PdGa6 intermetallic (space group No. 63), (100) slab; r2SCAN; surface energy 0.66 J/m²
Fe5SiB2(110) surface (space group No. 140); r2SCAN; surface energy 2.43 J/m²
ZrOsBe4 intermetallic (space group No. 216), (331) slab; r2SCAN (remark: may be polar); surface energy 2.69 J/m²
calcium gadolinium oxide Ca2GdO3 (space group No. 164), (10-12) slab; r²SCAN+rVV10; surface energy 0.94 J/m²
Ca2Si5N8(11-2) surface (space group No. 9); r2SCAN (remark: may be polar); surface energy 2.13 J/m²
Ta6C3N(10-14) surface (space group No. 146); r2SCAN; surface energy 2.91 J/m²
fcc Ni(331) surface; r2SCAN; surface energy 2.46 J/m² [lab value: Ni (Fm-3m): mean surface energy = 2.28 J/m²]
Mg12Cd4Te15Se (space group R3m), (10-11) surface; r2SCAN; surface energy 0.36 J/m²
barium neodymium sulfide BaNd2S4 (space group No. 62), (001) slab; r²SCAN+rVV10; surface energy 0.69 J/m²
OsIn32As7P24 (space group P2), (101) surface; r²SCAN+rVV10; surface energy 0.79 J/m²
thulium platinum silicide TmPt3Si2 (space group No. 12), (001) slab; r2SCAN; surface energy 1.56 J/m²
Ca3Au2Bi2 intermetallic (space group No. 65), (061) slab; r2SCAN; surface energy 0.60 J/m²